monoclinic HfO2 (space group P21/c), S on O's site next to a vacancy of O, charge +1, spin 1/2, on the O site with 3 Hf at a mean 2.08 Å and the O site with 3 Hf at a mean 2.08 Å, about C1 symmetry, nucleus: Hf with 6 O at 2.03 to 2.28 Å and 1 S at 2.50 Å, 5.95 Å from the atom with the most spin | DD-PBE0 on HSE06 geometries | net spin on the atom (in its Voronoi cell): 0.025 electrons
4H-SiC, Be replacing C, 4H polytype, charge -1, spin 1/2, on the quasi-cubic site of C, about Cs symmetry, nucleus: Si with 4 C at 1.89 to 1.91 Å, 3.15 Å from the atom with the most spin | PBEsol on HSE06 geometries | net spin on the atom (in its Voronoi cell): 0.005 electrons